DFT results

crystal	system	method	remark	result
amorphous InGaZnO_x (In/Ga/Zn molar ratio 1/4/1)	Ga atom (bonded to 5 O; to 6 O without the defect; 2.21 Å from the defect) at an O vacancy holding two H (charge +2; as one H on metal and a hydroxyl; the missing O was bonded to 1 In, 1 Ga and 2 Zn; nearest metals Zn at 1.9 Å, Zn at 2.0 Å, Ga at 2.2 Å, In at 2.4 Å and Ga at 3.5 Å)	LAK on r2SCAN geometries	such values missed their lab check; a learned potential made the glass; the structure isn't a minimum in HSE06	NQCC C_Q for Ga-71 8.4 MHz
amorphous Ga-Zn-O with Ga:Zn = 2:1	Ga atom (bonded to 4 O; 3.34 Å from the defect) at an O vacancy holding one H (charge -1; as H on metal; the missing O was bonded to 2 Ga and 2 Zn; nearest metals Ga at 1.6 Å, Ga at 2.1 Å, Zn at 2.4 Å, Zn at 3.3 Å and Zn at 3.4 Å)	HSE06 on r2SCAN geometries	such values missed their lab check; a learned potential made the glass; metals trap two of the electrons; includes a lasting rearrangement of the glass	NQCC C_Q for Ga-71 12.7 MHz
amorphous Ga2O3	Ga atom (bonded to 4 O; to 5 O without the defect; 3.84 Å from the defect) at an O vacancy (charge 0; the missing O was bonded to 4 Ga; nearest metals Ga at 1.2 Å, Ga at 1.7 Å, Ga at 2.2 Å, Ga at 2.5 Å and Ga at 3.5 Å)	r²SCAN	such values missed their lab check; a learned potential made the glass	NQCC C_Q for Ga-71 22.8 MHz; η<sub>Q</sub> 0.56
amorphous In-Ga-O with In:Ga = 1:2	Ga atom (bonded to 5 O; 3.90 Å from the defect) at interstitial H (charge -1; as H on metal; nearest metals In at 1.8 Å, Ga at 1.9 Å, Ga at 2.6 Å, In at 2.7 Å and Ga at 3.2 Å)	HSE06 on r2SCAN geometries	such values missed their lab check; a learned potential made the glass; usually not the lowest form at this charge	NQCC C_Q for Ga-71 -24.8 MHz
amorphous In-Ga-O with In:Ga = 1:5	Ga atom (bonded to 5 O; 3.74 Å from the defect) at interstitial H (charge -1; as H on metal; nearest metals Ga at 1.7 Å, In at 1.8 Å, Ga at 2.3 Å, In at 2.8 Å and Ga at 3.6 Å)	LAK on r2SCAN geometries	such values missed their lab check; a learned potential made the glass; usually not the lowest form at this charge	NQCC C_Q for Ga-71 19.7 MHz
amorphous In-Ga-O with In:Ga = 1:1	Ga atom (with a share of the trapped electrons; neighbours O at 1.89, 1.89, 2.02 and 2.16 Å; nearest metal In at 2.72 Å; 1.71 Å from the defect) at an O vacancy holding one H (charge -1; as H on metal; the missing O was bonded to 1 In and 3 Ga; nearest metals In at 1.5 Å, Ga at 1.7 Å, Ga at 2.1 Å, Ga at 2.7 Å and Ga at 3.0 Å)	HSE06 on r2SCAN geometries	such values missed their lab check; a learned potential made the glass; metals trap two of the electrons, and in HSE06 such forms are almost never as stable as charge +1; includes a lasting rearrangement of the glass	NQCC C_Q for Ga-71 -18.3 MHz; η<sub>Q</sub> 0.70
amorphous Ga-Zn-O with Ga:Zn = 5:1	Ga atom (bonded to 4 O; 3.95 Å from the defect) at an O vacancy (charge 0; the missing O was bonded to 3 Ga; nearest metals Ga at 1.5 Å, Ga at 1.5 Å, Ga at 2.0 Å, Ga at 3.2 Å and Zn at 3.3 Å)	HSE06 on r2SCAN geometries	such values missed their lab check; a learned potential made the glass	NQCC C_Q for Ga-71 -23.4 MHz
amorphous Ga-Zn-O with Ga:Zn = 1:1	Ga atom (bonded to 4 O; 3.01 Å from the defect) at interstitial H (charge -1; as a hydroxyl; nearest metals Zn at 2.4 Å, Ga at 2.5 Å, Ga at 2.6 Å, Zn at 2.7 Å and Ga at 3.0 Å)	LAK on r2SCAN geometries	such values missed their lab check; a learned potential made the glass; metals trap two of the electrons; includes a lasting rearrangement of the glass	NQCC C_Q for Ga-71 -20.9 MHz
amorphous Ga-Zn-O with Ga:Zn = 1:2	Ga atom (bonded to 4 O at 1.77 to 1.91 Å), quenched sample no. 5, free of defects	r2SCAN with semicore states	such values missed their lab check; a learned potential made the glass	NQCC C_Q for Ga-71 -23.3 MHz
amorphous InGaZnO_x (In/Ga/Zn molar ratio 1/3/6)	Ga atom (neighbours O at 1.79, 1.90, 1.91 and 1.94 Å; nearest metal Ga at 2.81 Å; 2.4 Å from the defect) at an O vacancy (charge +2; the missing O was bonded to 1 Ga and 2 Zn; nearest metals Zn at 1.8 Å, Ga at 2.4 Å, Zn at 2.5 Å, Zn at 2.7 Å and Ga at 2.8 Å)	HSE06 on r2SCAN geometries	such values missed their lab check; a learned potential made the glass; includes a lasting rearrangement of the glass; the sign means little, as η is near 1	NQCC C_Q for Ga-71 30.4 MHz; η<sub>Q</sub> 0.99
amorphous InGaZnO_x (In/Ga/Zn molar ratio 3/2/1)	Ga atom (bonded to 4 O at 1.82 to 1.89 Å) (the lower in coupling of 2 such), quenched sample no. 5, free of defects	LAK on r2SCAN geometries	such values missed their lab check; a learned potential made the glass	NQCC C_Q for Ga-71 -20.5 MHz
amorphous InGaZnO_x (In/Ga/Zn molar ratio 1/2/1)	Ga atom (bonded to 4 O; 2.54 Å from the defect) at an O vacancy (charge +2; the missing O was bonded to 1 In, 1 Ga and 2 Zn; nearest metals Ga at 2.5 Å, In at 2.6 Å, Zn at 2.6 Å, Zn at 3.4 Å and Ga at 3.5 Å)	HSE06 on r2SCAN geometries	such values missed their lab check; a learned potential made the glass; the sign means little, as η is near 1	NQCC C_Q for Ga-71 28.0 MHz
reduced-density amorphous InGaZnO<sub>4</sub> (ρ = 4.75 g cm⁻³)	Ga atom (bonded to 4 O; 3.83 Å from the defect) at an O vacancy holding one H (charge +1; as H on metal; the missing O was bonded to 2 In and 1 Ga; nearest metals Ga at 1.7 Å, In at 2.2 Å, In at 2.3 Å, Ga at 3.0 Å and Zn at 3.1 Å)	HSE06 on r2SCAN geometries	such values missed their lab check; a learned potential made the glass	NQCC C_Q for Ga-71 14.0 MHz
amorphous InGaZnO_x (In/Ga/Zn molar ratio 2/3/1)	Ga atom (bonded to 4 O; 2.32 Å from the defect) at interstitial H (charge -1; as a hydroxyl; nearest metals Ga at 2.3 Å, Zn at 2.5 Å, Zn at 2.8 Å, Ga at 2.9 Å and In at 2.9 Å)	r²SCAN	such values missed their lab check; a learned potential made the glass; it may ionize in a larger cell; metals trap two of the electrons, and in HSE06 such forms are almost never as stable as charge +1	NQCC C_Q for Ga-71 11.9 MHz; η<sub>Q</sub> 0.50
amorphous In-Ga-O with In:Ga = 2:1	Ga atom (bonded to 5 O; 3.99 Å from the defect) at an O vacancy (charge 0; the missing O was bonded to 4 In; nearest metals In at 1.6 Å, In at 2.2 Å, In at 2.2 Å, In at 2.6 Å and In at 3.6 Å)	LAK on r2SCAN geometries	such values missed their lab check; a learned potential made the glass	NQCC C_Q for Ga-71 -28.3 MHz